Simulation summary

PET-OMat-S (machine-learned potential) gives FeCo2Si6 (P-3m1) (+1% uniaxial strain along [0001]) a strain energy of 0.664 meV/atom and an applied uniaxial stress (σ > 0 for tension) of 1.558 GPa.

PBEsol gives the scandium indium nitride ScInN<sub>2</sub> (P4/mmm) (+1.12% [100]/[001] shear strain) a strain energy of 0.601 meV/atom and a shear stress of 1.447 GPa.

EAM (force field) gives CsCl-type CoAl (under uniaxial strain of +1.5% in the [111] direction) a strain energy of 2.240 meV/atom and an applied uniaxial stress (σ > 0 for tension) of 4.287 GPa.

PET-OMat-S (machine-learned potential) predicts that TiSn<sub>3</sub>S<sub>4</sub>Te<sub>4</sub> (R3m) (-1.6% biaxial strain parallel to (0001)) has a strain energy of 1.856 meV/atom and an average in-plane stress (tensile positive) of -0.652 GPa.

PBEsol predicts that Sc<sub>2</sub>InAl<sub>3</sub>Mg<sub>3</sub>O<sub>12</sub> (Cm) (+1.5% biaxial strain parallel to (001)) has a strain energy of 4.076 meV/atom and an average in-plane stress (tensile positive) of 4.126 GPa.

PET-MAD-S 1.6 (machine-learned potential) predicts that a 2D sheet of TaNbS<sub>2</sub>Se<sub>2</sub> (in-plane strain: +1.6%, biaxial) has a strain energy of 4.129 meV/atom and an average in-plane stress (tensile positive) of 1.223 N/m.

EAM (force field) gives intermetallic W<sub>4</sub>Mo (R-3m) (-1% biaxial strain parallel to (0001)) a strain energy of 5.367 meV/atom and an average in-plane stress (tensile positive) of -5.454 GPa.

PET-MAD-S 1.6 (machine-learned potential) gives μ-Nb<sub>7</sub>Co<sub>6</sub> (-2% biaxial strain parallel to (0001)) a strain energy of 12.26 meV/atom and an average in-plane stress (tensile positive) of -7.095 GPa.

PBEsol predicts that SnGeSi<sub>2</sub>O<sub>8</sub> (P1) (-2.4% biaxial strain parallel to (001)) has a strain energy of 2.368 meV/atom and an average in-plane stress (tensile positive) of -0.709 GPa.

CHGNet 0.3.0 (machine-learned potential) predicts that the titanium boride TiB (Pnma) (+3% biaxial strain parallel to (100)) has a strain energy of 12.78 meV/atom and an average in-plane stress (tensile positive) of 6.040 GPa.

PBEsol predicts that InGaAl2O6 (#8) (ε_[100] = -2%, uniaxial) has a strain energy of 2.062 meV/atom and an applied uniaxial stress (σ > 0 for tension) of -2.776 GPa.

MACE-MPA-0 (machine-learned potential) predicts that Li2PbSn (P4/mmm) (+3% uniaxial strain along [110], other dimensions held) has a strain energy of 2.529 meV/atom and an applied uniaxial stress (σ > 0 for tension) of 1.183 GPa.